Within r²SCAN+rVV10, the reaction MoO2Cl2 → MoO2Cl* + Cl* at a full inhibitor layer of pyrrole (bound by pyrrole → C4H4N* + ½ H2; 4.6 per nm²), less one molecule per cell, on Mo(110) (clean surface) (1.54 nm² cell) (remark: not checked against measurements; the inhibitors move aside, over an unknown barrier) is found to have a reaction energy with the products still adsorbed, referenced to the separated reactants of -2.47 eV.
Within optB88-vdW//rev-vdW-DF2, the reaction TaI5* + AlH3* → AlH3I* + TaI4* on Al-terminated Al3Ta(110) (remark: the same calculation in rev-vdW-DF2 missed its lab check; further bonds break past the saddle) is found to have an energy barrier measured from the isolated adsorbed reactants of 0.51 eV.
Within optB88-vdW//rev-vdW-DF2, the reaction CHOH* → CH* + OH* on Si-terminated hexagonal MoSi2(10-11) (remark: not checked against measurements) is found to have a reaction energy with each species adsorbed separately of -1.54 eV.
Within rev-vdW-DF2, adsorbed HBr on bare Rh(111) (coverage 1.01 per nm², intact) (remark: at best metastable, as a reacted form is lower in r2SCAN+rVV10) is found to have a shortest adsorbate–surface Br–Rh distance of 2.60 Å.
A Zn atom (neighbours O at 1.90, 1.94 and 1.98 Å; nearest metal In at 2.93 Å; 2.08 Å from the defect) at an O vacancy (charge +1; the missing O was bonded to 1 Ga and 3 Zn; nearest metals Ga at 1.9 Å, Zn at 2.1 Å, Zn at 2.8 Å, Zn at 3.1 Å and Ga at 3.3 Å) in melt-quenched amorphous InGaZnO4 (quench rate 3 K/ps) was studied in LAK on r²SCAN geometries (remark: not checked against measurements; a learned potential made the glass; it may ionize in a larger cell; the isotropic part lacks core polarization; this form is never the stable one in HSE06), where its isotropic ⁶⁷Zn hyperfine coupling constant equals 31.0 MHz, its ⁶⁷Zn HFC tensor principal value of least magnitude equals 27.0 MHz, its intermediate-magnitude principal component of the zinc-67 hyperfine interaction equals 29.9 MHz and its principal ⁶⁷Zn hyperfine coupling constant of largest magnitude equals 36.1 MHz.
Ag_3 cluster on TiN(111) with O at 100% of the next-layer N sites (unreacted with the surface) was studied in r²SCAN+rVV10 (remark: this method missed its lab check; an idealized termination), where its energy of the heaped or upright form less the flat-lying form equals -0.28 eV.
The N(O)–V(O) center in zircon-type HfSiO4 (charge +2, spin 1/2, about Cs symmetry, nucleus: O with 1 Si at 1.63 Å and 2 Hf at 2.12 to 2.30 Å, 2.71 Å from the atom with the most spin, mean of 2 alike) was studied in HSE, where its smallest-magnitude principal value of the ¹⁷O hyperfine tensor equals -7.36 MHz, its principal component of A(¹⁷O) with the second-largest magnitude equals -7.48 MHz, its ¹⁷O principal hyperfine coupling constant (largest in magnitude) equals -23.2 MHz and its A_iso^core(¹⁷O) equals 4.03 MHz.
A C atom (in C8H19N2OW; bonded to N and 3 C; one of 2 alike) of the adsorbed product of the step O-W(NtBu)2(NMe2)* + H2O → O-W(NtBu)2(OH)* + HNMe2 (earlier: W(NtBu)2(NMe2)2 binds at O-H and loses NMe2 as HNMe2) on low-cristobalite SiO2 (101) facet terminated by single silanols at 4.9/nm² (coverage 0.61 per nm²) was studied in r²SCAN ΔSCF on r²SCAN+rVV10 geometries (remark: not checked against measurements; the product may have lower forms), where its core-level C 1s binding-energy shift (relative to C bonded to N and 3 C in gaseous W(NtBu)2(NMe2)2) equals 0.16 eV, its initial-state part of the C 1s shift (relative to C bonded to N and 3 C in gaseous W(NtBu)2(NMe2)2) equals 0.57 eV and its final-state (screening) part of the C 1s shift (relative to C bonded to N and 3 C in gaseous W(NtBu)2(NMe2)2) equals -0.41 eV.
Within r²SCAN, a Ga vacancy decorated with 3 H near the a-Al2O3/a-InGaZnO4 heterointerface (0.4 Å into the amorphous InGaZnO4 from interface 1) (remark: one site in one model; includes a wider rearrangement of the stack; the same calculation in HSE06 missed its lab check) is found to have an E(+4/0) − E_V, with E_V of amorphous InGaZnO4 of 0.41 eV.
Within r²SCAN, N segregated to the coincidence interface between Ru(0001) and Si-terminated 3C-SiC(111) (one solute atom per 0.76 nm², matched at 4:3 surface cells, rotated by 30°, SiC strained by 1.4% and 1.4%) (remark: not checked against measurements; an idealized interface, with no sites tried inside the SiC; includes a transfer of charge that parted faces wouldn't have) is found to have a surface segregation energy of an interstitial solute from bulk Ru onto the SiC fracture surface (< 0 when bound) of -2.94 eV.
Within CCSD(T)//PBE0-D3(BJ), the gas-phase reaction Mo(PhEt)(CO)3 → Mo(PhEt)(CO)2 + CO (PhEt: ethylbenzene) is found to have a bond dissociation enthalpy (BDE) at 298 K of 210.9 kJ/mol.
Within r²SCAN, an O atom (bonded to 2 Ga and 2 Zn; 3.64 Å from the defect) at an O vacancy holding one H (charge -1; as H on metal; the missing O was bonded to 1 In and 2 Zn; nearest metals Zn at 1.6 Å, Zn at 1.9 Å, In at 2.0 Å, Zn at 3.0 Å and Zn at 3.1 Å) in amorphous InGaZnO_x (In/Ga/Zn molar ratio 1/1/2) (remark: such values missed their lab check; a learned potential made the glass; it may ionize in a larger cell; metals trap two of the electrons, and in HSE06 such forms are almost never as stable as charge +1) is found to have a ¹⁷O C_Q of 4.98 MHz and an electric-field-gradient (EFG) asymmetry η of 0.21.
Within PBEsol ΔSCF on r²SCAN+rVV10 geometries, a C atom (in CO; bonded to O, and to Si of the surface) of reacted Mo(CO)6 (split into C5MoO5 (on Si) and CO (on Si)) on bare (100)-oriented silicon surface with asymmetric dimers in a primitive (2×2) pattern (coverage 0.85 per nm²) (remark: not checked against measurements; other products may be lower; less sure, as electrons probably drifted into a level that the hole pulls down) is found to have a core-level C 1s binding-energy shift (relative to C bonded to O and Mo in gaseous hexacarbonylmolybdenum) of -1.89 eV.
Within harmonic transition-state theory on RPBE//rev-vdW-DF2, the reaction SiBr3* → SiBr2* + Br* on Si-terminated TiSi(210) (axes b < c < a) is found to have a log10 k_f(200 °C) in s⁻¹ of 11.8, a log10 k_f(300 °C) in s⁻¹ of 12.0, a log10 k_f(400 °C) in s⁻¹ of 12.1 and a log10 of the reverse rate constant in s⁻¹ at 300 °C, per site at unit coverages of 10.4.
Within r²SCAN, the 60° perfect dislocation in cubic Ge (Fd-3m, #227) (Burgers vector 1/2⟨110⟩, line along ⟨110⟩, glide plane (111), core structure: glide set, with a 5/7 ring and a single period, dipole array with cores 20 Å apart) (remark: not checked against measurements; the cell has little or no gap, so it may not be converged) is found to have a length of the most compressed or shortest Ge-Ge bond at the core of 2.38 Å and a largest Ge–Ge bond distance in the core region of 2.66 Å.
Within LAK on r²SCAN geometries, an In atom (bonded to 5 O and 1 H; to 6 O without the defect; 1.94 Å from the defect) at an O vacancy holding one H (charge +1; as H on metal; the missing O was bonded to 3 In and 1 Zn; nearest metals Zn at 2.0 Å, In at 2.2 Å, In at 2.5 Å, In at 2.5 Å and In at 3.6 Å) in amorphous In-Ga-Zn oxide (In:Ga:Zn = 3:1:2) (remark: such values missed their lab check, which had only other elements; a learned potential made the glass) is found to have a ¹¹⁵In NQCC (C_Q) of -138 MHz.
C on Al's site next to Si on Al's site in α-Al2O3 (R-3c) (charge +2, atom: O with 1 C at 1.30 Å and 1 Al at 2.02 Å, 1.3 Å from the defect) was studied in HSE06 ΔSCF on r²SCAN geometries (remark: such values missed their lab check), where its O 1s core-level shift relative to the perfect crystal equals 3.18 eV.
Ta/W(110) (single adatom) (unreacted with the surface) was studied in RPBE (remark: the same calculation in r2SCAN+rVV10 missed its lab check), where its energy required to remove the adatom from the surface to vacuum as a free atom equals 6.69 eV.
A vacancy of C next to interstitial H in 3C-SiC (F-43m) (3C polytype, charge 0, spin 1/2, about C2v symmetry, nucleus: H with 2 Si at 1.63 to 1.66 Å, part of the defect, 1.63 Å from the atom with the most spin) was studied in PBEsol on HSE06 geometries (remark: another electronic state than HSE06's), where its isotropic ¹H HFCC a_iso equals -2.23 MHz, its electron–nuclear dipolar coupling A_dip of ¹H (A∥ = A_iso + 2A_dip) equals 0.23 MHz and its spin-up minus spin-down electron count in the atom's Voronoi cell equals 0.010 electrons.
Vacancy-assisted silicon migration in trigonal Nb2N (P-31m, #162) (on Nb's site, paired with a vacancy of Nb, rich limits set by the pure elements or spontaneous vacancies, ignoring other compounds) was studied in optB86b-vdW on r²SCAN geometries (remark: the same calculation in r2SCAN missed its lab check; diffusion in real samples may be far faster), where its Nb-rich activation energy for diffusion via equilibrium vacancies equals 5.36 eV and its N-rich activation energy for diffusion via equilibrium vacancies equals 3.78 eV.
Within PBE0-D3(BJ) on r²SCAN+rVV10 geometries, the reaction Si-CH3 + HCl → Si-Cl + CH4 of one molecule with one Si-CH3 bond in Si30C10O55H30 model of organosilicate glass (SiCOH) with a methyl-to-silicon ratio of 1:3 (at one 1.84 Å bond picked as typical, with the attacked Si bonded to 3 O and 1 C, and the leaving C to 3 H and 1 Si at angles of 107°, 113° and 114° to the bond) (remark: the same calculation in r2SCAN+rVV10 missed its lab check on reaction energies; the glass is a bond-switching model) is found to have a final-state energy relative to the free reactant molecule and pristine glass (by-product in the gas phase, negative if exoergic) of -0.95 eV.
Within r²SCAN, the point defect Sn(i) in cubic CoSi2 (Fm-3m, #225) (remark: not checked against measurements; may not be converged with the cell's size) is found to have a ΔE_f relative to the most stable Sn site (Co-rich limit set by E_f = 0 for a native defect) of 4.06 eV, a ΔE_f relative to the most stable Sn site (Si-rich limit set by E_f = 0 for a native defect) of 3.59 eV and a relative formation energy of Sn (most stable site = 0) at chemical potentials midway between the two limits of 3.82 eV.
Within rev-vdW-DF2, RuO3 adsorbed on Ru(0001) is found to have a change in zero-point energy upon adsorption of 0.05 eV, a net adsorbate charge (Bader partitioning of the electron density) of -1.12 e, an adsorption-induced work function change at a coverage of one adsorbate per 1.02 nm² of 0.08 eV and a highest unscaled harmonic adsorbate frequency ω_max of 715 cm-1.
Within transition-state theory on optB88-vdW//r²SCAN+rVV10, the reaction MoCl5 → MoCl4* + Cl* at a full inhibitor layer of butylphosphonic acid (bound by BuPO3H2 + OH* → PC4H10O3* + H2O; 3.3 per nm²) on a-HfO2 with an OH site density of 6.7 sites/nm² (1.19 nm² cell, gas at 10 Pa) (remark: not checked against measurements; an unconfirmed saddle; one patch of a glass that a learned potential made; with estimated vibrations) is found to have a log10(k/s⁻¹) from the adsorbed state at 400 °C of 2.4.